Relaxed structures from a DFT study of N on Si's site at the coherent twin boundary on (111) in Si (Fd-3m)

They can include metastable forms and reference structures, such as a clean host or a free molecule. Learned potentials proposed many of the starting structures, and made any amorphous part.

A guest at one site (NSi287, net moment 0.9 μB), relaxed in r2SCAN:
288
Lattice="11.5496 -6.6682 0 0 13.3363 0 0 0 37.7546" pbc="T T T"
Si 5.783 -3.339 0.013
Si 9.624 -3.334 0.004
Si 3.85 0 0.004
Si 7.7 0 -0.002
Si 1.926 3.334 0.004
Si 5.767 3.329 0.013
Si 9.625 3.334 0.004
Si 0 6.678 0.013
Si 3.85 6.668 -0.002
Si 7.7 6.669 0.004
Si 1.925 10.002 0.004
Si 5.791 -3.344 2.378
Si 9.626 -3.334 2.364
Si 0 0 2.351
Si 3.85 -0.002 2.364
Si 7.7 0 2.357
Si 1.923 3.335 2.364
Si 5.758 3.324 2.378
Si 9.623 3.335 2.364
Si 0 6.687 2.379
Si 3.85 6.668 2.357
Si 7.7 6.666 2.364
Si 1.926 10.003 2.364
Si 1.923 -1.111 3.142
Si 5.778 -1.115 3.146
Si 9.626 -1.107 3.146
Si 0 2.22 3.142
Si 7.695 2.221 3.146
Si 1.924 5.561 3.146
Si 5.771 5.553 3.146
Si 9.626 5.558 3.142
Si 3.855 8.889 3.146
Si 7.722 -4.459 3.182
Si 3.827 2.209 3.182
Si 0 8.916 3.182
Si 1.919 -1.109 5.498
Si 5.779 -1.118 5.503
Si 9.628 -1.105 5.503
Si 0 2.215 5.498
Si 7.692 2.222 5.503
Si 5.77 5.55 5.503
Si 1.921 5.563 5.503
Si 9.63 5.56 5.498
Si 3.857 8.89 5.503
Si 7.739 -4.469 5.557
Si 3.81 2.199 5.557
Si 0 8.936 5.557
Si 3.848 -2.222 6.279
Si 7.71 -2.23 6.29
Si 5.764 1.105 6.29
Si 9.625 1.123 6.29
Si 0 4.442 6.279
Si 3.839 4.438 6.29
Si 7.701 4.446 6.279
Si 1.924 7.791 6.29
Si 5.785 7.773 6.29
Si 9.684 -5.592 6.365
Si 1.865 1.076 6.365
Si 0 11.182 6.365
Si 7.744 -2.263 8.638
Si 3.86 -2.229 8.63
Si 5.717 1.092 8.638
Si 9.637 1.169 8.638
Si 3.805 4.405 8.638
Si 7.689 4.439 8.63
Si 0 4.457 8.63
Si 1.912 7.838 8.638
Si 5.831 7.76 8.638
Si 9.891 -5.711 8.745
Si 1.658 0.957 8.746
Si 0 11.421 8.745
Si 9.688 -3.416 9.418
Si 5.791 -3.344 9.415
N 0 -0.001 9.403
Si 3.747 -0.016 9.418
Si 7.699 -0.001 9.412
Si 1.86 3.253 9.418
Si 5.758 3.324 9.415
Si 9.662 3.429 9.418
Si 0 6.687 9.415
Si 3.849 6.668 9.412
Si 7.801 6.652 9.418
Si 1.886 10.098 9.418
Si 0 0 11.448
Si 5.775 -3.335 11.786
Si 9.628 -3.334 11.781
Si 3.848 -0.004 11.781
Si 7.699 0 11.781
Si 1.921 3.335 11.781
Si 5.774 3.333 11.786
Si 9.622 3.337 11.781
Si 0 6.668 11.786
Si 3.849 6.668 11.781
Si 7.701 6.664 11.781
Si 1.927 10.005 11.781
Si 9.67 -5.584 12.469
Si 1.879 1.084 12.469
Si 0 11.166 12.469
Si 3.849 -2.223 12.574
Si 7.701 -2.223 12.566
Si 5.774 1.11 12.566
Si 9.623 1.112 12.566
Si 0 4.445 12.574
Si 3.848 4.445 12.566
Si 7.7 4.445 12.574
Si 1.926 7.78 12.566
Si 5.775 7.778 12.566
Si 9.657 -5.576 14.854
Si 3.851 -2.224 14.925
Si 7.704 -2.224 14.918
Si 1.892 1.092 14.854
Si 5.771 1.108 14.918
Si 9.623 1.116 14.918
Si 0 4.447 14.925
Si 3.845 4.444 14.918
Si 7.698 4.445 14.925
Si 1.926 7.784 14.918
Si 5.778 7.776 14.918
Si 0 11.151 14.854
Si 7.723 -4.459 15.667
Si 1.919 -1.108 15.688
Si 5.777 -1.114 15.706
Si 9.625 -1.108 15.706
Si 0 2.217 15.688
Si 3.826 2.209 15.667
Si 7.696 2.222 15.706
Si 1.924 5.56 15.706
Si 5.772 5.554 15.706
Si 9.63 5.56 15.688
Si 0 8.918 15.667
Si 3.853 8.89 15.706
Si 7.712 -4.453 18.036
Si 3.837 2.215 18.036
Si 0 8.906 18.036
Si 1.921 -1.109 18.05
Si 5.776 -1.112 18.062
Si 9.625 -1.109 18.062
Si 0 2.219 18.05
Si 7.698 2.222 18.062
Si 1.924 5.559 18.062
Si 5.773 5.556 18.062
Si 9.628 5.559 18.05
Si 3.851 8.89 18.062
Si 5.785 -3.34 18.835
Si 9.627 -3.336 18.841
Si 0 0 18.846
Si 3.847 -0.001 18.841
Si 1.922 3.332 18.841
Si 5.764 3.328 18.835
Si 9.625 3.337 18.841
Si 0 6.68 18.835
Si 7.702 6.667 18.841
Si 1.924 10.006 18.841
Si 7.699 0 18.85
Si 3.85 6.668 18.85
Si 5.78 -3.337 21.198
Si 9.625 -3.335 21.201
Si 0 0.001 21.206
Si 3.848 0.001 21.201
Si 7.699 0.001 21.208
Si 1.924 3.333 21.201
Si 5.769 3.332 21.198
Si 9.625 3.336 21.201
Si 0 6.675 21.198
Si 3.85 6.669 21.208
Si 7.701 6.669 21.201
Si 1.924 10.004 21.201
Si 9.625 -5.556 21.993
Si 3.852 -2.224 21.986
Si 7.701 -2.223 21.992
Si 1.925 1.112 21.993
Si 5.773 1.111 21.992
Si 9.625 1.114 21.992
Si 0 4.449 21.986
Si 3.848 4.445 21.992
Si 7.697 4.445 21.986
Si 1.924 7.782 21.992
Si 5.776 7.779 21.992
Si 0 11.114 21.993
Si 3.851 -2.223 24.349
Si 0 4.448 24.349
Si 7.698 4.446 24.349
Si 9.624 -5.556 24.353
Si 7.7 -2.223 24.353
Si 1.925 1.112 24.353
Si 5.774 1.112 24.353
Si 9.625 1.113 24.353
Si 3.849 4.445 24.353
Si 1.924 7.781 24.353
Si 5.776 7.78 24.353
Si 0 11.114 24.353
Si 7.7 -4.445 25.142
Si 1.926 -1.111 25.139
Si 5.775 -1.111 25.14
Si 9.625 -1.11 25.14
Si 0 2.225 25.139
Si 3.849 2.223 25.142
Si 7.699 2.224 25.14
Si 1.924 5.558 25.14
Si 5.775 5.557 25.14
Si 9.624 5.557 25.139
Si 0 8.892 25.142
Si 3.85 8.892 25.14
Si 7.7 -4.445 27.5
Si 1.925 -1.111 27.499
Si 5.775 -1.111 27.498
Si 9.625 -1.11 27.498
Si 0 2.224 27.499
Si 3.85 2.224 27.5
Si 7.7 2.224 27.498
Si 1.925 5.558 27.498
Si 5.775 5.557 27.498
Si 9.624 5.558 27.499
Si 0 8.892 27.5
Si 3.85 8.892 27.498
Si 5.775 -3.333 28.291
Si 9.625 -3.333 28.291
Si 0 0.001 28.291
Si 3.85 0 28.291
Si 7.7 0.001 28.291
Si 1.925 3.335 28.291
Si 5.775 3.335 28.291
Si 9.624 3.335 28.291
Si 0 6.669 28.291
Si 3.85 6.669 28.291
Si 7.7 6.669 28.291
Si 1.925 10.003 28.291
Si 5.775 -3.333 30.67
Si 9.625 -3.333 30.67
Si 0 0.001 30.672
Si 3.85 0 30.67
Si 7.7 0.001 30.671
Si 1.925 3.335 30.67
Si 5.775 3.335 30.67
Si 9.624 3.335 30.67
Si 0 6.669 30.67
Si 3.85 6.669 30.671
Si 7.7 6.669 30.67
Si 1.925 10.003 30.67
Si 7.7 -4.445 31.46
Si 1.926 -1.111 31.463
Si 5.775 -1.111 31.462
Si 9.625 -1.111 31.462
Si 0 2.225 31.463
Si 3.85 2.224 31.46
Si 7.7 2.224 31.462
Si 1.925 5.557 31.462
Si 5.775 5.557 31.462
Si 9.624 5.557 31.463
Si 0 8.892 31.46
Si 3.85 8.892 31.462
Si 7.7 -4.445 33.818
Si 1.927 -1.112 33.823
Si 5.775 -1.111 33.821
Si 9.625 -1.111 33.821
Si 0 2.225 33.823
Si 3.85 2.223 33.818
Si 7.7 2.224 33.821
Si 1.925 5.557 33.821
Si 5.775 5.557 33.821
Si 9.623 5.556 33.823
Si 0 8.891 33.818
Si 3.85 8.892 33.821
Si 9.624 -5.556 34.607
Si 3.852 -2.224 34.614
Si 7.7 -2.223 34.608
Si 1.926 1.112 34.607
Si 5.774 1.112 34.608
Si 9.625 1.112 34.608
Si 0 4.449 34.614
Si 3.85 4.445 34.608
Si 7.698 4.445 34.614
Si 1.925 7.78 34.608
Si 5.775 7.78 34.608
Si 0 11.113 34.607
Si 9.624 -5.556 36.967
Si 3.855 -2.225 36.978
Si 7.701 -2.224 36.968
Si 1.926 1.112 36.967
Si 5.774 1.111 36.968
Si 9.625 1.113 36.968
Si 3.849 4.445 36.968
Si 7.695 4.443 36.978
Si 0 4.451 36.978
Si 1.925 7.781 36.968
Si 5.776 7.779 36.968
Si 0 11.112 36.967
Si 0 0 37.749

A guest at one site (NSi287, net moment 0.9 μB), relaxed in r2SCAN:
288
Lattice="11.5496 -6.6682 0 0 13.3363 0 0 0 37.7546" pbc="T T T"
Si 5.776 -3.334 0.001
Si 9.637 -3.342 0.027
Si 0.004 0.002 0.008
Si 3.846 0.002 0.008
Si 7.7 -0.001 0.001
Si 1.925 3.33 0.008
Si 5.762 3.327 0.027
Si 9.623 3.334 0.001
Si 0 6.669 0.001
Si 3.849 6.669 0.001
Si 7.699 6.667 0.001
Si 1.925 10.017 0.027
Si 5.777 -3.334 2.357
Si 9.647 -3.347 2.396
Si 0.005 0.003 2.369
Si 3.844 0.003 2.369
Si 7.701 -0.002 2.357
Si 1.925 3.328 2.369
Si 5.752 3.321 2.396
Si 9.622 3.334 2.357
Si 0.001 6.67 2.357
Si 3.848 6.67 2.357
Si 7.699 6.666 2.357
Si 1.925 10.029 2.396
Si 5.773 -1.11 3.14
Si 9.628 -1.112 3.145
Si 7.698 2.22 3.145
Si 11.548 2.225 3.145
Si 1.925 5.555 3.14
Si 5.772 5.556 3.145
Si 9.626 5.558 3.14
Si 3.851 8.894 3.145
Si 7.701 8.888 3.145
Si 1.925 -1.072 3.204
Si 0.034 2.203 3.204
Si 3.816 2.203 3.204
Si 7.697 -4.444 5.499
Si 5.767 -1.107 5.494
Si 9.622 -1.11 5.499
Si 7.702 2.224 5.499
Si 1.925 5.547 5.494
Si 5.777 5.558 5.499
Si 9.633 5.562 5.494
Si 0 8.888 5.499
Si 3.85 8.888 5.499
Si 1.925 -1.056 5.591
Si 0.048 2.195 5.591
Si 3.802 2.195 5.591
Si 9.626 -5.551 6.279
Si 7.692 -2.218 6.271
Si 11.545 -2.227 6.279
Si 5.773 1.117 6.279
Si 9.625 1.111 6.285
Si 3.854 4.441 6.279
Si 7.708 4.45 6.271
Si 1.925 7.77 6.271
Si 5.775 7.78 6.285
Si 0.006 11.112 6.279
Si 3.844 11.112 6.279
Si 1.925 1.111 6.612
Si 9.726 -5.549 8.621
Si 7.684 -2.213 8.62
Si 3.792 -2.139 8.621
N 1.925 1.112 8.615
Si 5.673 1.12 8.621
Si 9.625 1.111 8.636
Si 0.044 4.354 8.621
Si 3.806 4.354 8.621
Si 7.716 4.455 8.62
Si 1.925 7.761 8.62
Si 5.775 7.78 8.636
Si 0.058 11.198 8.621
Si 0.265 0.153 9.3
Si 3.585 0.153 9.3
Si 1.925 3.028 9.3
Si 5.734 -3.29 9.407
Si 9.616 -3.329 9.396
Si 7.641 0.014 9.407
Si 5.783 3.339 9.396
Si 9.666 3.378 9.407
Si 0.018 6.61 9.407
Si 3.832 6.61 9.407
Si 7.759 6.682 9.407
Si 1.925 9.992 9.396
Si 0.056 0.032 11.696
Si 3.794 0.032 11.696
Si 1.925 3.27 11.696
Si 5.764 -3.323 11.775
Si 9.617 -3.33 11.768
Si 7.685 0.004 11.775
Si 5.782 3.339 11.768
Si 9.635 3.345 11.775
Si 0.004 6.654 11.775
Si 3.846 6.654 11.775
Si 7.714 6.672 11.775
Si 1.925 9.994 11.768
Si 9.655 -5.558 12.527
Si 3.836 -2.195 12.527
Si 5.744 1.11 12.527
Si 0.016 4.42 12.527
Si 3.834 4.42 12.527
Si 0.014 11.141 12.527
Si 7.693 -2.219 12.561
Si 1.925 1.111 12.616
Si 9.625 1.112 12.551
Si 7.706 4.449 12.561
Si 1.925 7.772 12.561
Si 5.775 7.78 12.551
Si 9.64 -5.561 14.894
Si 3.846 -2.207 14.894
Si 7.7 -2.223 14.914
Si 5.759 1.108 14.894
Si 9.625 1.112 14.907
Si 0.011 4.434 14.894
Si 3.839 4.434 14.894
Si 7.699 4.446 14.914
Si 1.925 7.78 14.914
Si 5.775 7.78 14.907
Si 0.004 11.129 14.894
Si 1.925 1.112 14.96
Si 7.708 -4.451 15.686
Si 11.546 -4.443 15.713
Si 5.772 -1.11 15.695
Si 9.634 -1.115 15.686
Si 3.853 2.225 15.713
Si 7.692 2.217 15.686
Si 1.925 5.554 15.695
Si 5.766 5.553 15.686
Si 9.627 5.559 15.695
Si -0.001 8.901 15.686
Si 3.851 8.901 15.686
Si 1.925 12.222 15.713
Si 7.704 -4.448 18.049
Si 9.629 -1.113 18.049
Si 7.696 2.22 18.049
Si 5.77 5.555 18.049
Si -0.001 8.896 18.049
Si 3.85 8.896 18.049
Si 11.547 -4.443 18.068
Si 5.774 -1.11 18.055
Si 3.853 2.225 18.068
Si 1.925 5.556 18.055
Si 9.626 5.558 18.055
Si 1.925 12.222 18.068
Si 5.778 -3.335 18.84
Si 9.622 -3.332 18.849
Si 7.702 -0.002 18.84
Si 5.777 3.336 18.849
Si 9.622 3.333 18.84
Si 0.001 6.671 18.84
Si 3.849 6.671 18.84
Si 7.698 6.667 18.84
Si 1.925 10 18.849
Si -0.001 0 18.85
Si 3.851 0 18.85
Si 1.925 3.336 18.85
Si 5.776 -3.334 21.202
Si 9.623 -3.333 21.209
Si -0.001 0 21.209
Si 3.851 0 21.209
Si 7.701 0 21.202
Si 1.925 3.335 21.209
Si 5.777 3.336 21.209
Si 9.623 3.334 21.202
Si 0 6.67 21.202
Si 3.85 6.67 21.202
Si 7.699 6.668 21.202
Si 1.925 10 21.209
Si 9.623 -5.557 21.995
Si 3.851 -2.224 21.995
Si 7.698 -2.222 21.996
Si 1.925 1.112 21.997
Si 5.777 1.112 21.995
Si 9.625 1.112 21.993
Si -0.001 4.447 21.995
Si 3.851 4.447 21.995
Si 7.701 4.447 21.996
Si 1.925 7.778 21.996
Si 5.775 7.78 21.993
Si -0.001 11.112 21.995
Si 9.624 -5.557 24.355
Si 3.85 -2.223 24.355
Si 7.699 -2.222 24.356
Si 1.925 1.112 24.356
Si 5.776 1.112 24.355
Si 9.625 1.112 24.354
Si -0.001 4.447 24.355
Si 3.85 4.447 24.355
Si 7.7 4.446 24.356
Si 1.925 7.779 24.356
Si 5.775 7.78 24.354
Si -0.001 11.113 24.355
Si 7.699 -4.445 25.144
Si 1.925 -1.112 25.143
Si 5.774 -1.111 25.145
Si 9.624 -1.111 25.144
Si -0.001 2.223 25.143
Si 3.85 2.223 25.143
Si 7.7 2.223 25.144
Si 1.925 5.557 25.145
Si 5.775 5.558 25.144
Si 9.625 5.557 25.145
Si 0 8.89 25.144
Si 3.85 8.89 25.144
Si 7.699 -4.445 27.503
Si 1.925 -1.111 27.503
Si 5.775 -1.111 27.503
Si 9.624 -1.111 27.503
Si 0 2.223 27.503
Si 3.85 2.223 27.503
Si 7.7 2.223 27.503
Si 1.925 5.557 27.503
Si 5.775 5.557 27.503
Si 9.625 5.557 27.503
Si 0 8.891 27.503
Si 3.85 8.891 27.503
Si 5.775 -3.334 28.295
Si 9.624 -3.334 28.294
Si 0 0 28.295
Si 3.85 0 28.295
Si 7.699 0 28.295
Si 1.925 3.335 28.295
Si 5.775 3.334 28.294
Si 9.625 3.334 28.295
Si 0 6.668 28.295
Si 3.85 6.668 28.295
Si 7.7 6.668 28.295
Si 1.925 10.002 28.294
Si 5.775 -3.334 30.675
Si 9.625 -3.334 30.673
Si 3.851 -0.001 30.675
Si 7.7 0 30.675
Si 1.925 3.335 30.675
Si 5.775 3.334 30.673
Si 9.624 3.334 30.675
Si 0 6.668 30.675
Si 3.849 6.668 30.675
Si 7.7 6.668 30.675
Si 11.548 6.667 30.675
Si 1.925 10.002 30.673
Si 7.7 -4.446 31.466
Si 1.925 -1.112 31.465
Si 5.776 -1.112 31.47
Si 9.625 -1.112 31.466
Si 0 2.223 31.465
Si 3.85 2.223 31.465
Si 7.699 2.223 31.466
Si 1.925 5.558 31.47
Si 5.774 5.556 31.466
Si 9.623 5.556 31.47
Si 0 8.891 31.466
Si 3.849 8.891 31.466
Si 7.701 -4.446 33.824
Si 1.925 -1.112 33.823
Si 5.777 -1.113 33.83
Si 9.626 -1.113 33.824
Si 0 2.223 33.823
Si 3.85 2.223 33.823
Si 7.698 2.222 33.824
Si 1.925 5.56 33.83
Si 5.773 5.556 33.824
Si 9.622 5.555 33.83
Si 0 8.892 33.824
Si 3.849 8.892 33.824
Si 9.626 -5.557 34.614
Si 3.849 -2.222 34.614
Si 7.705 -2.226 34.618
Si 1.925 1.111 34.608
Si 5.773 1.112 34.614
Si 9.625 1.111 34.609
Si 0 4.444 34.614
Si 3.849 4.444 34.614
Si 7.694 4.442 34.618
Si 1.925 7.785 34.618
Si 5.775 7.779 34.609
Si 0.001 11.114 34.614
Si 9.627 -5.558 36.975
Si 3.849 -2.22 36.975
Si 7.71 -2.229 36.981
Si 1.925 1.111 36.967
Si 5.772 1.111 36.975
Si 9.625 1.111 36.967
Si 0.002 4.443 36.975
Si 3.848 4.443 36.975
Si 7.69 4.44 36.981
Si 1.925 7.791 36.981
Si 5.775 7.779 36.967
Si 0.001 11.116 36.975

A guest at one site (NSi287, net moment 0.9 μB), relaxed in r2SCAN:
288
Lattice="11.5496 -6.6682 0 0 13.3363 0 0 0 37.7546" pbc="T T T"
Si 5.779 -3.334 0.004
Si 9.646 -3.347 0.038
Si 0.002 0.001 -0.001
Si 3.847 0.001 -0.001
Si 7.702 -0.003 0.004
Si 1.924 3.332 -0.001
Si 5.752 3.322 0.038
Si 9.62 3.334 0.004
Si 0.001 6.673 0.004
Si 3.848 6.673 0.004
Si 7.697 6.665 0.004
Si 1.924 10.028 0.038
Si 9.664 -3.356 2.414
Si 5.782 -3.333 2.361
Si 0.006 0.004 2.355
Si 3.843 0.004 2.355
Si 7.702 -0.006 2.361
Si 1.925 3.327 2.355
Si 5.735 3.312 2.414
Si 9.617 3.335 2.361
Si 0.004 6.674 2.361
Si 3.845 6.674 2.361
Si 7.697 6.662 2.361
Si 1.925 10.048 2.414
Si 7.709 -4.45 3.146
Si 5.771 -1.109 3.141
Si 9.634 -1.117 3.146
Si 7.69 2.218 3.146
Si 1.925 5.553 3.141
Si 5.765 5.551 3.146
Si 9.628 5.559 3.141
Si 0 8.902 3.146
Si 3.849 8.902 3.146
Si 1.925 -1.042 3.221
Si 0.059 2.189 3.222
Si 3.79 2.189 3.221
Si 7.754 -4.461 5.495
Si 9.666 -1.15 5.495
Si 5.78 -1.114 5.496
Si 7.646 2.207 5.495
Si 5.734 5.518 5.495
Si 1.925 5.562 5.496
Si 9.62 5.554 5.496
Si 0.013 8.946 5.495
Si 3.837 8.946 5.495
Si 1.925 -0.81 5.6
Si 0.262 2.071 5.601
Si 3.588 2.071 5.6
Si 9.724 -5.565 6.273
Si 7.713 -2.23 6.269
Si 3.807 -2.132 6.273
N 1.925 1.111 6.276
Si 5.675 1.103 6.273
Si 9.625 1.112 6.269
Si 0.057 4.363 6.273
Si 3.793 4.363 6.273
Si 7.687 4.438 6.269
Si 1.925 7.795 6.269
Si 5.775 7.78 6.269
Si 0.043 11.205 6.273
Si 1.925 1.111 8.288
Si 3.855 -2.218 8.616
Si 7.707 -2.227 8.619
Si 5.773 1.104 8.616
Si 9.625 1.111 8.62
Si 0.007 4.447 8.616
Si 3.843 4.447 8.616
Si 7.693 4.442 8.619
Si 11.545 4.451 8.616
Si 1.925 7.787 8.619
Si 5.775 7.78 8.62
Si 9.627 7.772 8.616
Si 0.049 0.028 9.31
Si 3.801 0.029 9.309
Si 1.925 3.277 9.31
Si 5.779 -3.332 9.403
Si 9.632 -3.338 9.399
Si 7.701 -0.004 9.403
Si 5.768 3.33 9.399
Si 9.621 3.336 9.403
Si 0.003 6.67 9.403
Si 3.847 6.67 9.403
Si 7.699 6.664 9.403
Si 1.925 10.011 9.399
Si 0.03 0.017 11.715
Si 3.821 0.017 11.714
Si 1.925 3.3 11.715
Si 5.773 -3.332 11.776
Si 9.624 -3.334 11.773
Si 7.697 0.001 11.776
Si 5.776 3.334 11.773
Si 9.628 3.336 11.776
Si 0.001 6.665 11.776
Si 3.85 6.665 11.776
Si 7.703 6.669 11.776
Si 1.925 10.001 11.773
Si 9.642 -5.562 12.54
Si 3.846 -2.205 12.54
Si 5.758 1.106 12.54
Si 0.013 4.433 12.54
Si 3.837 4.433 12.54
Si 0.004 11.131 12.54
Si 7.699 -2.222 12.563
Si 1.925 1.111 12.562
Si 9.625 1.111 12.564
Si 7.701 4.446 12.563
Si 1.925 7.778 12.563
Si 5.775 7.779 12.564
Si 9.634 -5.561 14.903
Si 3.85 -2.214 14.903
Si 7.701 -2.224 14.918
Si 1.925 1.111 14.919
Si 5.767 1.107 14.903
Si 9.625 1.111 14.918
Si 0.008 4.44 14.903
Si 3.842 4.44 14.903
Si 7.699 4.444 14.918
Si 1.925 7.78 14.918
Si 5.775 7.779 14.918
Si 0.001 11.123 14.903
Si 7.706 -4.45 15.696
Si 1.925 -1.111 15.702
Si 5.774 -1.111 15.701
Si 9.631 -1.115 15.696
Si 0.001 2.222 15.702
Si 3.85 2.222 15.702
Si 7.694 2.219 15.696
Si 1.925 5.555 15.701
Si 5.769 5.553 15.696
Si 9.626 5.557 15.701
Si 0 8.897 15.696
Si 3.85 8.898 15.696
Si 7.703 -4.448 18.058
Si 1.925 -1.112 18.062
Si 5.775 -1.112 18.061
Si 9.628 -1.114 18.058
Si 0 2.222 18.062
Si 3.85 2.222 18.062
Si 7.697 2.22 18.057
Si 1.925 5.556 18.061
Si 5.772 5.554 18.058
Si 9.625 5.556 18.061
Si 0 8.894 18.058
Si 3.85 8.894 18.057
Si 5.777 -3.335 18.847
Si 7.702 -0.002 18.847
Si 9.623 3.333 18.847
Si 0.001 6.669 18.847
Si 3.85 6.67 18.847
Si 7.699 6.666 18.847
Si 9.626 -3.335 18.85
Si 0 -0.001 18.85
Si 3.85 -0.001 18.85
Si 1.925 3.333 18.85
Si 5.775 3.333 18.85
Si 1.925 10.002 18.85
Si 5.776 -3.335 21.208
Si 9.625 -3.335 21.21
Si 0 -0.001 21.21
Si 3.85 -0.001 21.21
Si 7.701 -0.001 21.208
Si 1.925 3.333 21.21
Si 5.775 3.333 21.21
Si 9.624 3.333 21.208
Si 0 6.668 21.208
Si 3.85 6.668 21.208
Si 7.699 6.667 21.208
Si 1.925 10.001 21.21
Si 3.851 -2.224 21.998
Si 7.7 -2.224 21.998
Si 1.925 1.111 21.999
Si 5.776 1.11 21.998
Si 9.625 1.111 21.998
Si 0 4.445 21.998
Si 3.85 4.445 21.998
Si 7.7 4.445 21.998
Si 1.925 7.779 21.998
Si 5.775 7.779 21.997
Si 9.624 7.778 21.998
Si -0.001 11.112 21.998
Si 9.624 -5.558 24.359
Si 3.85 -2.224 24.359
Si 7.7 -2.223 24.359
Si 1.925 1.111 24.359
Si 5.775 1.11 24.359
Si 9.625 1.111 24.358
Si 0 4.445 24.359
Si 3.85 4.445 24.359
Si 7.7 4.445 24.359
Si 1.925 7.779 24.359
Si 5.775 7.779 24.358
Si 0 11.113 24.359
Si 7.699 -4.446 25.147
Si 1.925 -1.112 25.147
Si 5.775 -1.112 25.147
Si 9.624 -1.112 25.147
Si 0 2.222 25.147
Si 3.85 2.222 25.147
Si 7.7 2.222 25.147
Si 1.925 5.556 25.147
Si 5.775 5.556 25.147
Si 9.624 5.556 25.147
Si 0 8.89 25.147
Si 3.85 8.89 25.147
Si 7.699 -4.446 27.506
Si 1.925 -1.112 27.506
Si 5.775 -1.112 27.506
Si 9.624 -1.112 27.506
Si 0 2.222 27.506
Si 3.849 2.222 27.506
Si 7.7 2.222 27.506
Si 1.925 5.556 27.506
Si 5.774 5.557 27.506
Si 9.624 5.556 27.506
Si -0.001 8.89 27.506
Si 3.85 8.89 27.506
Si 5.774 -3.334 28.298
Si 9.624 -3.334 28.296
Si 3.85 -0.001 28.299
Si 7.699 -0.001 28.298
Si 1.925 3.334 28.299
Si 5.775 3.334 28.296
Si 9.624 3.334 28.298
Si 0 6.667 28.298
Si 3.849 6.667 28.298
Si 7.7 6.668 28.298
Si 1.925 10.001 28.296
Si -0.001 13.335 28.299
Si 5.774 -3.334 30.677
Si 9.624 -3.334 30.675
Si 3.851 -0.001 30.679
Si 7.699 -0.001 30.677
Si 1.924 3.336 30.679
Si 5.775 3.334 30.675
Si 9.624 3.334 30.677
Si 0 6.668 30.677
Si 3.849 6.668 30.677
Si 7.699 6.668 30.677
Si 11.547 6.667 30.679
Si 1.924 10.001 30.675
Si 7.7 -4.446 31.468
Si 11.548 -4.445 31.467
Si 5.777 -1.113 31.474
Si 9.624 -1.112 31.468
Si 3.85 2.223 31.467
Si 7.699 2.223 31.468
Si 1.924 5.559 31.474
Si 5.774 5.556 31.468
Si 9.622 5.555 31.474
Si 0 8.891 31.468
Si 3.849 8.891 31.468
Si 1.924 12.224 31.467
Si 7.7 -4.446 33.826
Si 11.548 -4.445 33.824
Si 5.779 -1.114 33.835
Si 9.625 -1.112 33.826
Si 3.85 2.223 33.824
Si 7.698 2.222 33.826
Si 1.924 5.562 33.835
Si 5.773 5.556 33.826
Si 9.62 5.554 33.835
Si 0 8.892 33.826
Si 3.849 8.892 33.826
Si 1.924 12.224 33.824
Si 9.624 -5.556 34.615
Si 3.849 -2.223 34.615
Si 7.707 -2.227 34.625
Si 1.924 1.111 34.606
Si 5.774 1.112 34.615
Si 9.624 1.111 34.611
Si -0.001 4.445 34.615
Si 3.85 4.445 34.615
Si 7.691 4.441 34.625
Si 1.924 7.789 34.625
Si 5.774 7.78 34.611
Si 0 11.113 34.615
Si 3.851 -2.221 36.975
Si 7.716 -2.232 36.99
Si 1.924 1.112 36.963
Si 5.774 1.11 36.975
Si 9.624 1.112 36.97
Si 0.001 4.446 36.975
Si 3.848 4.446 36.975
Si 7.683 4.436 36.99
Si 11.548 4.447 36.975
Si 1.924 7.799 36.99
Si 5.774 7.78 36.97
Si 9.624 7.778 36.975
